First-principles data

| formula | space group | case | experiment | theory | remark | result |
|---|---|---|---|---|---|---|
| moganite (O2Si) | C2/c | (001) face, 13.7 Å slab | O2Si (phase not stated): mean surface energy = 0.287 J/m² | DFT (LDA) | doubtful: it includes the strain energy of another functional's geometry | E_surf 2.33 J/m² |
| As2Br3Ca6Cl2I | Pmm2 | - | - | DFT-PBEsol | - | mean separation ⟨d⟩ between iodine and its 4 closest neighbors 3.007 Å |
| Bi3SbTe6 | Pm | - | - | HSE06@PBE | - | calculated minimum direct band gap 0.463 eV |
| WCoSi4 | P4/mmm | neutral W interstitial, 24-atom cell, from the pure elements | - | DFT-PBEsol | - | ΔEf 0.84 eV |
| AlInO4Zn | R3m | (11-20) face, 4.9 Å slab | - | WC | - | VBM depth below vacuum 5.67 eV |
| As5Ga3In3Sb | P3m1 | neutral gallium vacancy (site 1 of 3), cell size N_atoms = 36 | - | DFT (LDA) | - | calculated electronic gap between occupied and empty levels 0.000 eV |
| ordered Ga0.6Al0.4Sb | Imm2 | (100) face, 8.7 Å slab | Ga0.6Al0.4Sb (alloy, F-43m): band gap = 1.16 eV (300 K, cast ingot, p-type 8.6e17 to 2.8e18 cm-3, optical) | DFT (r2SCAN) | - | calculated energy band gap 0.83 eV |
| NbGe2 | P6222 | (0001) surface, 6.8 Å film | - | CHGNet 0.3.0 (machine-learned potential) | - | E_surf 0.72 J/m² |
| AsAu2La2Sn | P-6m2 | (11-20) face, 7.0 Å slab | - | DFT-PBE | - | electron work function 3.84 eV |
| VNiSi | F-43m | (110) surface, 5.7 Å film | - | DFT-PBE | doubtful: it includes the strain energy of another functional's geometry | E_surf 2.11 J/m² |
| Co2PdSi6 | P-3m1 | - | - | CHGNet 0.3.0 (machine-learned potential) | - | V/N 13.8 A^3/atom |
| kesterite Cu2S4SnZn | - | antimony-for-tin substitution, 1 in every 4 substituted | - | WC | doubtful: it includes the strain energy of another functional's geometry | energy of substitution 1.24 eV |
| ClFe2P | P4mm | nanosheet, N = 4 layers | - | DFT (LDA) | doubtful | D(E) averaged from about 0.2 eV below to about 0.2 eV above EF 0.754 states/eV per atom |
| ClI2K3 | P-3m1 | sulfur-for-iodine substitution, 1 in every 8 substituted | - | r2SCAN+D3(BJ) | - | energy of substitution 2.85 eV |
| HfSi5C4Ge2 | Pmm2 | - | - | LAK | - | D(E) averaged from about 0.4 eV below to about 0.4 eV above EF 0.150 states/eV per atom |
| cotunnite (Cl2Pb) | - | neutral chlorine vacancy (3-fold site), cell size N_atoms = 24 | - | DFT-PBEsol | - | average outward movement of the atoms coordinating the defect site -0.103 Å; maximum host-atom displacement 0.714 Å |
| O2Sn | Pbca | (010) face, 4.8 Å slab | - | DFT-PBEsol | - | E_surf 1.12 J/m² |
| anatase HfO2 | - | (100) face, 6.0 Å slab | - | DFT-PBEsol | - | VBM depth below vacuum 6.48 eV |
| B2PSb | P3m1 | neutral phosphorus interstitial, cell size N_atoms = 36 | - | DFT-PBEsol | doubtful: the moment doesn't fit the electron count, so bands are partly filled on this k-mesh | net μ_spin per cell 0.851 μB; largest atomic spin magnetic moment 0.288 μB |
| Be2Mn | P63/mmc | (10-10) surface, 7.1 Å film | - | PET-OMAD-S (machine-learned potential) | - | E_surf 3.32 J/m² |
| FNSr2 | - | (11-20) thin film, ~8 Å slab cut parallel to {110} of the cubic parent structure, with H occupying the outermost F sites | - | hybrid DFT (HSE06) | - | calculated energy band gap 1.44 eV |
| Al2In4N8ScY | Fmm2 | - | - | DFT-PBE | - | directional harmonic mean hole mass ⟨1/mh*⟩⁻¹ 0.540 m_e; highest phonon frequency at q = 0 for the cell used in the calculation 652.3 cm-1 |
| tetragonal BaF4Sn | - | nanosheet, thickness 1 layer | - | PBEsol+D3(BJ) | - | VBM depth below vacuum 5.47 eV |
| Co2NiSi2V | P21/m | - | - | MACE-MPA-0 (machine-learned potential) | - | minimum optical phonon frequency ω_min at the Γ point (imaginary modes negative) 111.9 cm-1 |
| wurtzite SZn | P63mc | (11-20) face, 3.8 Å slab | - | DFT-PBEsol | - | E_surf 0.41 J/m² |
| Co9Cu5 | P3m1 | iron-for-cobalt substitution (site 9 of 9), x_Fe = 3.7% | - | DFT-PBEsol | - | lattice constant a 2.467 Å; unit-cell parameter c 28.51 Å; average distance from the impurity site to the 12 nearest atoms 2.498 Å; volume change per atom 0.086 % |
| IrMo | R-3m | (10-10) face, 6.3 Å slab | - | revPBE | - | electron work function 4.03 eV |
| lonsdaleite-type Sn | - | (0001) face, H-passivated thin film, t = 11.3 Å | - | DFT-PBEsol | - | nucleus-to-nucleus film thickness excluding hydrogen atoms 8.396 Å; minimum pair distance r_min (H atoms omitted) 2.809 Å |
| ordered Cd0.6Zn0.4S | Cm | - | - | PET-OMAD-S (machine-learned potential) | - | V/N 22.4 A^3/atom |
| karrooite (MgO5Ti2) | - | (001) face, 5.0 Å slab | - | DFT (r2SCAN) | - | E_surf 1.48 J/m² |
| Mo3S4Se4W | Pm | - | - | PBE0 | - | calculated maximum bandgap in the neighbourhood of the Fermi energy 1.982 eV; calculated electronic gap between occupied and empty levels 1.982 eV |
| CeOSbZn | P4/nmm | - | - | DFT-PBEsol | - | magnetization M 0.25 μB per atom |